* monoclinic (P21/c) Hf0.5Zr0.5O2 with N on 3.12% of the anion sites and compensating vacancies on 1.56% of the O sites, clamped to the polar phase's (001) plane at -2% biaxial strain, in its own lowest orientation, one quasi-random Hf16Zr16O61N2 cell: r²SCAN+rVV10 effective coordination number (ECN) of Hf 6.5, average bond length of Hf 2.106 Å, effective coordination number (ECN) of Zr 6.6, average bond length of Zr 2.123 Å, effective coordination number (ECN) of O 3.4, average bond length of O 2.114 Å